First-principles data

crystal & space group & method & result \\
\hline
HfPd6Al5 & Immm & r2SCAN & mean Bader charge (Hf) 1.77 e; mean Bader charge (Pd) -1.67 e; mean Bader charge (Al) 1.65 e \\
MgY3La2 & P-1 & r2SCAN & mean Bader charge (La) -0.15 e; mean Bader charge (Y) 0.43 e; mean Bader charge (Mg) -0.99 e \\
VTi2Hf & P4/mmm & r2SCAN & mean Bader charge (Hf) -0.29 e; mean Bader charge (Ti) 0.53 e; mean Bader charge (V) -0.78 e \\
Au2RuY3 & P4/mmm & r2SCAN & mean Bader charge (Y) 1.65 e; mean Bader charge (Ru) -1.76 e; mean Bader charge (Au) -1.60 e \\
Pu3CoRb2O12 & P-1 & r2SCAN+U & mean Bader charge (Rb) 0.91 e; mean Bader charge (Co) 1.77 e; mean Bader charge (Pu) 2.69 e; mean Bader charge (O) -0.97 e \\
Zr2Cr4Ni3C3 & C2/c & r2SCAN & mean Bader charge (Zr) 1.77 e; mean Bader charge (Cr) 0.95 e; mean Bader charge (Ni) -0.78 e; mean Bader charge (C) -1.67 e \\
Al6Fe & Cmcm & r2SCAN & mean Bader charge (Fe) -4.81 e; mean Bader charge (Al) 0.80 e \\
NiV3P6O24 & P1 & r2SCAN+U & mean Bader charge (Ni) 1.65 e; mean Bader charge (V) 2.51 e; mean Bader charge (P) 3.90 e; mean Bader charge (O) -1.36 e \\
SnCo4S8 & F-43m & r2SCAN & mean Bader charge (Co) 0.79 e; mean Bader charge (Sn) 1.51 e; mean Bader charge (S) -0.58 e \\
ScGaSi & Cmcm & r2SCAN & mean Bader charge (Sc) 1.45 e; mean Bader charge (Ga) -0.36 e; mean Bader charge (Si) -1.09 e \\
SrInAs & P3m1 & r2SCAN+rVV10 & mean Bader charge (Sr) 1.38 e; mean Bader charge (In) -0.02 e; mean Bader charge (As) -1.37 e \\
MnFe3Sb2P6O24 & P1 & r2SCAN+U & mean Bader charge (Mn) 1.95 e; mean Bader charge (Fe) 2.05 e; mean Bader charge (Sb) 2.12 e; mean Bader charge (P) 3.89 e; mean Bader charge (O) -1.49 e \\
Cu5SrP2 & Immm & r2SCAN & mean Bader charge (Sr) 1.37 e; mean Bader charge (Cu) 0.08 e; mean Bader charge (P) -0.87 e \\
SrAl2H2 & P-3m1 & r2SCAN & mean Bader charge (Sr) 1.46 e; mean Bader charge (Al) 0.10 e; mean Bader charge (H) -0.83 e \\
FeScC & Cmmm & r2SCAN & mean Bader charge (Sc) 1.58 e; mean Bader charge (Fe) 0.16 e; mean Bader charge (C) -1.74 e \\
Cs3P2 & C2/c & r2SCAN+rVV10 & mean Bader charge (Cs) 0.68 e; mean Bader charge (P) -1.02 e \\